Calculated properties

Ge2BrCl3 (P21/m); optB86b-vdW; net spin moment: 0.00 μ_B/atom
(NO2)BrF6 (R-3); PBE+D3; volume: 14.7 A^3/atom
UFe3B2 (uranium iron boride) (P6/mmm); PBE; enthalpy of formation: -0.43 eV atom⁻¹
BiSb (bismuth antimonide) (Amm2); r²SCAN, for the best-conducting or the mean polarisation; lowest plasmon energy ħω_p (highest-conductivity or averaged polarization): 5.68 eV